Computed values

Task: estimate the DFT-r2SCAN result for Sr2MgIr2Ga in Ibam, No. 72.
Answer: avg. Bader charge (Sr) 1.28 e, avg. Bader charge (Mg) 1.51 e, avg. Bader charge (Ir) -2.25 e and avg. Bader charge (Ga) 0.42 e